Crystal	Space group	Theory	Result
CsOsH₂Br₈	P1̄	r²SCAN+rVV10 shifted to the HSE06 gap	long-wavelength limit of the optical refractive index n∞ 2.29; optical permittivity ε_opt 5.25; 589 nm refractive index 2.55; Δn (long-wavelength limit) 0.227; birefringence value (Δn) at λ = 589 nm 0.715; energy at which direct absorption first reaches 1 per micrometre 1.67 eV
Ti3Ni2Rh	P4/mmm	r2SCAN meta-GGA	Drude plasma frequency 3.96 eV; square root of the mean-square Fermi velocity 3.14 ×10⁵ m/s; bulk resistivity × electron mean free path 10.5 ×10⁻¹⁶ Ω m²; minimum plasma energy ħω_p 1.81 eV; largest principal value of ωp 4.68 eV; figure of merit ρλ along the optimal transport axis 7.53 ×10⁻¹⁶ Ω m²
MgFeAl₉	P6₃/mmc	r2SCAN meta-GGA	average QTAIM atomic volume of Mg 10.2 Å³; average QTAIM atomic volume of Fe 33.2 Å³; average QTAIM atomic volume of Al 16.2 Å³
Mn₃As₇	Im3̄m	r2SCAN meta-GGA	mean atomic volume 15.9 Å^3/atom
CaCuZnAl	R3m	r2SCAN meta-GGA	Cu 3d electron count per atom (filled states) 9.8; DOS-weighted average of E − EF over occupied Cu 3d states -3.60 eV; Zn 3d electron count per atom (filled states) 10; DOS-weighted average of E − EF over occupied Zn 3d states -7.74 eV; Al 3p electron count per atom (filled states) 3.4; DOS-weighted average of E − EF over occupied Al 3p states -2.68 eV
La3Ga4Ge4	P2/m	r2SCAN meta-GGA	Drude plasma frequency 2.37 eV; square root of the mean-square Fermi velocity 6.00 ×10⁵ m/s; bulk resistivity × electron mean free path 55.0 ×10⁻¹⁶ Ω m²; minimum plasma energy ħω_p 1.41 eV; largest principal value of ωp 2.78 eV; figure of merit ρλ along the optimal transport axis 41.8 ×10⁻¹⁶ Ω m²
Rb₃OsH₇	P4₂/mnm	r2SCAN meta-GGA	cohesion energy calculated with SO coupling 2.73 eV atom⁻¹
Y₃Mg₃N	Fd3̄m	r2SCAN meta-GGA	Y 4d electron count per atom (filled states) 2.1; DOS-weighted average of E − EF over occupied Y 4d states -1.52 eV; N 2p electron count per atom (filled states) 4.2; DOS-weighted average of E − EF over occupied N 2p states -3.17 eV